Computed values

PtPdCu2 (space group C2/m) by SevenNet-l3i5 (machine-learned potential) (remark: without LO-TO splitting) → highest Γ-point phonon frequency 211 1/cm
HfTiCN (space group P4/mmm, #123) by DFT (PBE) (remark: without LO-TO splitting) → highest Γ-point phonon frequency 598 1/cm
Mo$_2$WS$_3$Se$_3$ (space group Cm, #8) by PET-OMAD-S+D3(BJ) (machine-learned potential) (remark: without LO-TO splitting) → highest Γ-point phonon frequency 431 1/cm
Al$_2$NP (space group P3m1, #156) by MACE-MPA-0 (machine-learned potential) (remark: without LO-TO splitting) → highest Γ-point phonon frequency 642 1/cm